r²SCAN+rVV10 predicts that a self-trapped electron in Mg3CdTe4 (space group P-43m) (remark: no self-trapped carrier was found) has a polaron self-trapping energy of 0.00 eV. r²SCAN+U gives bilayer Ruddlesden–Popper La3Ni2O7 (space group Cmcm) a net spin moment of 0.25 μ_B/atom. r²SCAN with HSE06 band edges gives a Ga vacancy defect in InGaO3 (space group R-3) an unpaired-spin count for q = -2 of 1 and an unpaired-spin count for q = -3 of 0.00. r²SCAN with HSE06 band edges gives antisite Be on the Cu sublattice in Cu2BeSiS4 (space group I-42m) an unpaired-spin count for q = +1 of 0.00, an unpaired-spin count for q = 0 of 1 and an unpaired-spin count for q = -1 of 0.00. r²SCAN with HSE06 band edges predicts that a Mo substitutional on In in cubic indium(III) oxide (24d (0.28, 0, 0.25), at the defect's most favourable chemical potentials) (remark: further charges may be stable) has a formation energy with the Fermi level at midgap of -2.72 eV. r2SCAN gives the C36 HfZn2 (10-11) surface (space group P6_3/mmc) (top layer Hf, then Hf and Zn) a work function Φ of 3.83 eV. r²SCAN with HSE06 band edges gives Ba on C's site in 4H-SiC (space group P63mc) (site 2b at 1/3 2/3 0.44) (remark: further charges may be stable) an E_ZPL (hole capture, initial charge +1) of 1.95 eV, a Franck-Condon shift d_FC for capture of a hole by a center of charge +1 of 0.22 eV, an average phonon energy for hole capture in charge state +1 of 79 meV, a lower-bound estimate of the Huang–Rhys parameter S for hole trapping in charge state +1 of 2.8, a classical barrier ΔE_b for non-radiative hole capture in the +1 charge state of 3.29 eV and a luminescence peak if a centre of charge +1 captures a hole radiatively of 1.72 eV. r2SCAN gives a (130) slab of pinchite (Hg5O4Cl2) (top layer Cl, then HgO2) a surface formation energy of 0.34 J/m2. r²SCAN with HSE06 band edges gives a Zr vacancy defect in Mg4ZrN4 (space group P-1) (remark: further charges may be stable) an E(2+/4+) - E_VBM of 0.71 eV, an E_CBM - E(2+/4+) of 1.70 eV, an E(1+/2+) - E_VBM of 1.34 eV, an E_CBM - E(1+/2+) of 1.06 eV, an E(3-/1+) - E_VBM of 1.99 eV and an E_CBM - E(3-/1+) of 0.42 eV. r²SCAN+rVV10 predicts that Ca2PdSi (space group R3m) has a nearest-neighbour Pd–Si distance of 2.42 Å, a nearest-neighbour Ca–Pd distance of 3.07 Å and a nearest-neighbour Ca–Si distance of 3.07 Å. r²SCAN+rVV10 with HSE06 band edges gives a Nb substitutional on Hf in hafnium(IV) iodide (space group C2/c) (remark: further charges may be stable) an E(0/1+) - E_VBM of 0.96 eV, an E_CBM - E(0/1+) of 1.91 eV, an E(1-/0) - E_VBM of 1.97 eV and an E_CBM - E(1-/0) of 0.90 eV. r²SCAN with HSE06 band edges predicts that antisite Si on the P sublattice in chalcopyrite magnesium silicon phosphide (under the most favorable growth conditions for the defect) has a defect formation energy of the +3 charge state for E_F at the valence band edge of 1.80 eV, a defect formation energy of the +2 charge state for E_F at the valence band edge of 1.32 eV, a defect formation energy of the +1 charge state for E_F at the valence band edge of 1.27 eV, a defect formation energy of the 0 charge state for E_F at the valence band edge of 1.79 eV and a defect formation energy of the -1 charge state for E_F at the valence band edge of 3.02 eV. r2SCAN gives the (120) surface of BaNb2O6 (space group Pbam) (ending in half a plane of BaO2 over O) a Δz of surface O (positive away from the slab center) of -0.05 Å and a Δz of surface Ba (positive away from the slab center) of -0.50 Å. r²SCAN+rVV10 with HSE06 band edges predicts that interstitial H in AgMg2InSe4 (space group Cm) (in the growth that favours it most) (remark: further charges may be stable) has a formation energy with the Fermi level at midgap of 1.26 eV. HSE06 predicts that Mg on Al's site next to O on N's site in wurtzite AlN (space group P63mc) has a binding energy E_b (Mg_{Al}× + O_{N}• -> (Mg_{Al}-O_{N})•, energy released on pairing) of 0.58 eV and a binding energy E_b (Mg_{Al}′ + O_{N}• -> (Mg_{Al}-O_{N})×, energy released on pairing) of 1.15 eV. r2SCAN predicts that a random alloy of Al3RhC3 (space group R-3m) (remark: The cell didn't keep the structure that is given, since its atoms moved up to 1.4 Å from their sites, so its values are those of a distorted form; Its Rh was calculated without spin, though such an ion may have a moment. In our three tests the state with spin was the lower, so these values may be a wrong state's) has an alloy mixing energy E_mix of 175.2 meV atom⁻¹, an interaction parameter Ω of 1.635 eV per shared site, a crystal density of 4.45 g cm⁻³ and a relative volume deviation from Vegard's law of 0.9 %. r²SCAN+rVV10 with HSE06 band edges predicts that a Ga vacancy defect in epsilon-gallium(II) selenide (Wyckoff site 2g, x = 0, y = 0, z = 0.08) (remark: further charges may be stable) has an E(1-/0) - E_VBM of 0.06 eV, an E_CBM - E(1-/0) of 1.78 eV, an E(2-/1-) - E_VBM of 1.60 eV, an E_CBM - E(2-/1-) of 0.24 eV, an E(3-/2-) - E_VBM of 1.67 eV and an E_CBM - E(3-/2-) of 0.17 eV. r²SCAN with HSE06 band edges predicts that a Mo substitutional on As in zircon-type scandium arsenate (space group I4_1/amd) has an E_ZPL (hole capture, initial charge 0) of 4.26 eV, a Franck-Condon shift d_FC for capture of a hole by a center of charge 0 of 1.37 eV, an average phonon energy for hole capture in charge state 0 of 81 meV, a lower-bound estimate of the Huang–Rhys parameter S for hole trapping in charge state 0 of 17.0, a classical barrier ΔE_b for non-radiative hole capture in the 0 charge state of 1.52 eV and a luminescence peak if a centre of charge 0 captures a hole radiatively of 2.89 eV. r²SCAN+rVV10 predicts that the BaIn2As2 (10-1) surface (space group P2/m) (top layer half a layer of Ba, then Ba, from the bulk band edges) has an E_vac − E_VBM of 2.09 eV. r²SCAN+rVV10 predicts that the BiN2F3 (001) surface (space group P2_1/m) (top layer N, then N) has a Δz of surface N (positive away from the slab center) of 0.34 Å. HSE06 gives a N vacancy defect in GaAl7N8 (space group Cm) (Wyckoff site 4b, x = 0.15, y = 0.25, z = 0.17) (remark: further charges may be stable) a full width at half maximum of the emission band at 300 K for hole capture at charge 0 of 0.63 eV. r²SCAN+rVV10 with HSE06 band edges gives a Cu vacancy defect in C14H8Cu2N6O (space group C2/c) (assuming phase equilibrium with the bulk decomposition products) (remark: further charges may be stable) a formation energy with the Fermi level at midgap of 2.48 eV. r2SCAN predicts that the Ca6In2O (110) surface (space group Fm-3m) (top layer 2 Ca, then 2 Ca and, on the other side, top layer Ca2In2O, then 2 Ca) has an average surface formation energy of 0.80 J/m2 and a tensile surface stress averaged over both faces and all in-plane directions of 0.3 N/m. r²SCAN+rVV10 gives the sodium hydroxide (001) surface (space group P2_1/m) (top layer H, then O) an unoccupied surface-state depth (E_c − E_ss) of 0.82 eV and an isotropic surface stress f (tensile positive) of 0.5 N/m.